Computed values

We ran N12 on Zr3VO (Cmcm, orthorhombic) (FM spin arrangement) (remark: doubtful: it includes the strain energy of another functional's geometry) and found that its enthalpy of formation is -0.97 eV/atom.
We ran vdW-DF-cx on SbGaO2Se (P4mm, tetragonal) (biaxially strained by -1.5% in the (001) plane) and found that its computed energy band gap is 0.92 eV.
When Ba2MnO3 (P-3m1, trigonal) is calculated with HSE06, the largest local magnetic moment (spin contribution) is 4.597 μ_B.
When Na3LaAs2 (P-3m1, trigonal) is calculated with evGW0@r2SCAN (remark: doubtful: the result may have an error that comes from the set-up or the analysis), the onset of the high-absorption region (α ≥ 10/μm) is 2.627 eV, the reflectance R at λ = 589 nm is 28.78 %, the RI at 589 nm is 3.315, the k at 589 nm is 0.000, the RI at 193 nm is 1.276 and the k at 193 nm is 2.372.
We ran optPBE-vdW on LaAgAuGa2 (P4/nmm, tetragonal) and found that its enthalpy of formation is -0.52 eV/atom.
Experimentally, Ba2FeF6 (I4/mmm) has an ordered moment of 3.46 μB (for Fe, 4.2 K). We ran PBEsol on Ba2FeF6 (I4/mmm) (spins alternating (110) planes) and found that its largest local magnetic moment (spin contribution) is 3.453 μ_B and its energy relative to the ferromagnetically initialized state is -81.19 meV per Fe atom.
We ran MACE-MPA-0 (machine-learned potential) on Pb5SSe2Te2 (R-3m, rhombohedral) (R-3m-type order, 43% pairs of dissimilar atoms) and found that its θ_D from the mean sound velocity is 174.4 K.
We ran PBEsol+SOC on PrScOS2 (P4/nmm, tetragonal) and found that its average DOS within approximately ±0.2 eV of the Fermi level is 1.551 states/eV per atom, its largest local magnetic moment (spin contribution) is 1.656 μ_B and its largest orbital moment magnitude on any atom is 1.624 μ_B.
When TiCu3 (Pm-3m, cubic) (in the unit cell of TiPd3) is calculated with r2SCAN+SOC, the net spin moment is 0.46 μB/atom.
We ran r2SCAN+rVV10 on GePb8C3 (P3m1, trigonal) (biaxially strained by -0.5% in the (0001) plane) and found that its average DOS within approximately ±0.4 eV of the Fermi level is 0.413 states/eV per atom, its ΔE vs. the undeformed cell is 0.621 meV atom⁻¹ and its mean biaxial stress (tension positive) is -0.510 GPa.
When paramontroseite VO2 (biaxially strained by -2.4% in the (010) plane) is calculated with PBEsol, the net spin moment is 0.33 μB/atom.
When IrRh3Al12 (Imm2, orthorhombic) is calculated with SevenNet-0 (machine-learned potential), the enthalpy of formation is -0.66 eV/atom.